Computed values

orthorhombic calcium magnesium carbide (Ca7MgC16) (No. 69) by GGA-PBEsol → E_f 0.2 eV/atom
trigonal AlSiO3 (No. 162) by PBEsol+D3 (remark: doubtful: it includes the strain energy of another functional's geometry) → E_f -2.6 eV/atom